Computed values

crystal, case, functional, average effective coordination number of H, average first-shell bond length of H [Å]
polar orthorhombic ZrO2 (space group Pca2_1) with 6.25% of the cations replaced by Al and 3.12% of the anions replaced by H, "zero external stress, random alloy modelled by one Zr30Al2O62H2 SQS", r²SCAN+rVV10, 2.9, 2.048